Simulation summary

Task: estimate the RPA@r²SCAN result for SnTiZn2O6 (space group R3) (remark: doubtful: it includes the strain energy of another functional's geometry).
Answer: energy of mixing from ZnTiO3 and ZnSnO3 in the R3c structure 11.90 meV/atom